DFT results

With DFT-r2SCAN, we obtain for Tl3(SeO4)F (P-43m, cubic) an energy above hull of 30 meV/atom, a cohesive energy of 3.43 eV/atom, a density of 6.99 g/cm³ and a formation energy with spin-orbit coupling of -1.033 eV/atom.

With DFT-r2SCAN, we obtain for BaZn2 (C2/m, monoclinic) a nearest neighbours (Zn–Zn) of 2.54 Å and a nearest neighbours (Ba–Zn) of 3.36 Å.

With DFT-r2SCAN, we obtain for Pd12Cu3Sn (P4/mmm, tetragonal) a nearest neighbours (Pd–Cu) of 2.70 Å, a nearest neighbours (Pd–Pd) of 2.70 Å and a nearest neighbours (Pd–Sn) of 2.76 Å.

With DFT-r2SCAN, we obtain for Mg2RhIrSn4 (Amm2, orthorhombic) a bulk modulus of 101 GPa.

With DFT-r2SCAN, we obtain for MgMn2Ni9 (P4/mmm, tetragonal) a quadrupole coupling size (Mn) of 1.73 MHz and a highest NQR line (Mn) of 0.519 MHz.

Calculations on SrSAt (C2/m) with r2SCAN+rVV10 yield a calculated band gap of 2.73 eV.

With DFT-r2SCAN, we obtain for CuGaOS (P21/c, monoclinic) a mean electron effective mass of 0.19 m_e.

With DFT-r2SCAN, we obtain for Ti4AuInN2 (P-6m2) a quadrupole coupling size (N) of 0.131 MHz and a highest NQR line (N) of 0.099 MHz.

Calculations on Pb2Np3S8 (C2/m, monoclinic) with r2SCAN+rVV10 yield a mean Bader basin volume (Pb) of 27.0 Å³, a mean Bader basin volume (Np) of 19.2 Å³ and a mean Bader basin volume (S) of 31.9 Å³.

With DFT-r2SCAN, we obtain for YCu3Te3 (R-3, rhombohedral) a mean Bader basin volume (Y) of 16.2 Å³, a mean Bader basin volume (Cu) of 15.4 Å³ and a mean Bader basin volume (Te) of 34.9 Å³.

With DFT-r2SCAN, we obtain for ZnScInS4 (Imma, orthorhombic) a mean Bader basin volume (Zn) of 13.9 Å³, a mean Bader basin volume (Sc) of 10.0 Å³, a mean Bader basin volume (In) of 14.7 Å³ and a mean Bader basin volume (S) of 27.3 Å³.

Calculations on SrNi5Si2 (Immm) with DFT-r2SCAN yield a width of hyperbolic range of 0.00 eV and a mean interband ε2 from 800 to 2500 nm of 41.